When PtFe5 (space group P-3m1) (on the lattice of PtCu5) is calculated with DFT-r2SCAN, the net spin moment is 2.40 μB/atom.
When FeCoPtNi₅ (space group No. 123) (+2.4% uniaxial strain along [110], other dimensions held) is calculated with DFT-PBE, the net spin moment is 1.03 μB/atom.
We ran DFT-PBEsol on CrNbN₂ (space group No. 123) (+1.6% uniaxial strain along [001], other dimensions held) and found that its net spin moment is 0.58 μB/atom.
When KTlCr₂F₆ (space group No. 225) (+2% biaxial strain in the (001) plane) is calculated with DFT (LDA), the net spin moment is 0.80 μB/atom.